DFT results

We ran rev-vdW-DF2 on Ti2SSe2Te (P3m1) (-3% biaxial strain in the (0001) plane) and found that its lattice strain perpendicular to the (0001) planes is 1.401 %. We ran GGA-PBEsol on hexagonal Ti<sub>2</sub>SiPb (P-6m2) (-1.5% biaxial strain in the (0001) plane) and found that its lattice strain perpendicular to the (0001) planes is 1.502 %. When rhombohedral ordered CoSi<sub>0.25</sub>Ge<sub>0.75</sub> (R3) (+1% biaxial strain in the (0001) plane) is calculated with GGA-PBE, the lattice strain perpendicular to the (0001) planes is -0.629 %. When rhombohedral KCrSe<sub>2</sub> (R-3m) (+0.5% biaxial strain in the (0001) plane) is calculated with GGA-PBE, the lattice strain perpendicular to the (0001) planes is -0.336 %. We ran GGA-PBEsol on rhombohedral ordered Sc<sub>0.5</sub>In<sub>0.5</sub>N (R-3m) (-1% biaxial strain in the (0001) plane) and found that its lattice strain perpendicular to the (0001) planes is 0.573 %. When trigonal Mg<sub>2</sub>ZnO<sub>3</sub> (P-3m1) (-0.8% biaxial strain in the (0001) plane) is calculated with GGA-PBEsol, the lattice strain perpendicular to the (0001) planes is 0.429 %. When rhombohedral Ga<sub>2</sub>S<sub>3</sub> (R-3c) (+1.2% biaxial strain in the (0001) plane) is calculated with GGA-PBE, the lattice strain perpendicular to the (0001) planes is -0.757 %. We ran rev-vdW-DF2 on TaWSe4 (P-6m2) (+4.5% biaxial strain in the (0001) plane) and found that its lattice strain perpendicular to the (0001) planes is -1.521 %. When BN (P-6m2) (+2% biaxial strain in the (0001) plane) is calculated with rev-vdW-DF2, the lattice strain perpendicular to the (0001) planes is 0.066 %. We ran GGA-PBEsol on rhombohedral ordered Si<sub>0.5</sub>Sn<sub>0.5</sub> (R3m) (-1.5% biaxial strain in the (0001) plane) and found that its lattice strain perpendicular to the (0001) planes is 0.809 %. When Mo3SnS8 (P-6m2) (+1% biaxial strain in the (0001) plane) is calculated with r2SCAN+D3(BJ), the lattice strain perpendicular to the (0001) planes is -0.348 %. We ran r2SCAN+D3(BJ) on rhombohedral Bi<sub>2</sub>S<sub>3</sub> (R-3m) (+0.75% biaxial strain in the (0001) plane) and found that its lattice strain perpendicular to the (0001) planes is -0.757 %. When rhombohedral CdNiSe<sub>2</sub> (R3m) (+1.6% biaxial strain in the (0001) plane) is calculated with GGA-PBE, the lattice strain perpendicular to the (0001) planes is -1.276 %. When hexagonal MoP (P-6m2) (-1.5% biaxial strain in the (0001) plane) is calculated with GGA-PBEsol, the lattice strain perpendicular to the (0001) planes is 0.980 %. When hexagonal Ru<sub>5</sub>Pt (P-6m2) (+1.5% biaxial strain in the (0001) plane) is calculated with GGA-PBE, the lattice strain perpendicular to the (0001) planes is -0.931 %. We ran GGA-PBE on rhombohedral ordered NaTa<sub>0.5</sub>Nb<sub>0.5</sub>O<sub>3</sub> (R3) (-1.5% biaxial strain in the (0001) plane) and found that its lattice strain perpendicular to the (0001) planes is 0.889 %. We ran GGA-PBEsol on Al2PAs (R3m) (+3% biaxial strain in the (0001) plane) and found that its lattice strain perpendicular to the (0001) planes is -1.557 %. When Bi2RuFeO6 (R3) (-2.4% biaxial strain in the (0001) plane) is calculated with GGA-PBEsol, the lattice strain perpendicular to the (0001) planes is 4.754 %. When trigonal ordered GaSe<sub>0.875</sub>S<sub>0.125</sub> (P3m1) (-2.4% biaxial strain in the (0001) plane) is calculated with PBE+D3(BJ), the lattice strain perpendicular to the (0001) planes is 1.465 %. When rhombohedral CrMoC<sub>2</sub> (R-3m) (+2% biaxial strain in the (0001) plane) is calculated with GGA-PBE, the lattice strain perpendicular to the (0001) planes is -1.874 %. When NbW3S2Se6 (P3m1) (+1.2% biaxial strain in the (0001) plane) is calculated with r2SCAN+D3(BJ), the lattice strain perpendicular to the (0001) planes is -0.474 %. We ran GGA-PBE on trigonal ordered InAs<sub>0.5</sub>Sb<sub>0.5</sub> (P3m1) (+3% biaxial strain in the (0001) plane) and found that its lattice strain perpendicular to the (0001) planes is -1.444 %. We ran GGA-PBEsol on trigonal MgZn<sub>2</sub>O<sub>3</sub> (P-3m1) (+1.5% biaxial strain in the (0001) plane) and found that its lattice strain perpendicular to the (0001) planes is -1.063 %. When β-Si<sub>3</sub>N<sub>4</sub> (+1% biaxial strain in the (0001) plane) is calculated with GGA-PBE, the lattice strain perpendicular to the (0001) planes is -0.376 %.